Computed values

Formula	Case	Functional	Remark	Result
bare Rh(111) slab	Co atom (bonded to 7 C, and to Rh of the surface) of intact adsorbed CoCp(CO)2, surface coverage 1.01 nm⁻²	PBEsol ΔSCF on r2SCAN+rVV10 geometries	not checked against measurements; at best metastable, as a reacted form is lower; less sure for a transition metal in a compound	core-level Co 2p3/2 binding-energy shift (relative to Co bonded to 7 C in gaseous CoCp(CO)2, after adding the adsorbate-free surface's work function) -2.33 eV
bare Co(0001) slab	surface Co atom (bonded to H and 9 Co; level with the adsorbate-free surface's top heavy atom; one of 2 alike) beside reacted B2H6 (split into B2H5 (on Co) and H (on Co)), surface coverage 1.19 nm⁻²	PBEsol ΔSCF on r2SCAN+rVV10 geometries	its lab check passed, but had no case like this; other products may be lower; about the mean of a spin-split line	Co 2p3/2 chemical shift referenced to the substrate's own Co 2p3/2 line -0.15 eV
bare CoSi2(111), ending in a Si-Co-Si trilayer	surface Co atom (bonded to 7 Si, and to Cl of the adsorbate; 0.5 Å below the adsorbate-free surface's top heavy atom) beside reacted BCl3 (split into BCl2 (on Co and Si) and Cl (on Co and Si)), coverage 0.91 per nm²	r2SCAN ΔSCF on r2SCAN+rVV10 geometries	its lab check passed, but had no case like this; other products may be lower	Co 2p3/2 chemical shift referenced to the substrate's own Co 2p3/2 line -0.31 eV; initial-state Co 2p3/2 chemical shift referenced to the substrate signal -0.14 eV; relaxation contribution to the Co 2p3/2 chemical shift with respect to the substrate peak -0.17 eV
Ir(111) surface with a 1/4 ML (2×2) oxygen overlayer in fcc hollow sites	Co atom (bonded to 5 C and Co) of intact adsorbed dicobalt hexacarbonyl tert-butylacetylene, surface coverage 0.98 nm⁻²	r2SCAN ΔSCF on r2SCAN+rVV10 geometries	not checked against measurements; at best metastable, as a reacted form is lower; less sure for a transition metal in a compound	core-level Co 2p3/2 binding-energy shift (relative to Co bonded to 5 C and Co in gaseous CCTBA, after adding the adsorbate-free surface's work function) -1.14 eV; initial-state part of the Co 2p3/2 shift (relative to Co bonded to 5 C and Co in gaseous CCTBA, after adding the adsorbate-free surface's work function) 0.98 eV; final-state (screening) part of the Co 2p3/2 shift (relative to Co bonded to 5 C and Co in gaseous CCTBA, after adding the adsorbate-free surface's work function) -2.12 eV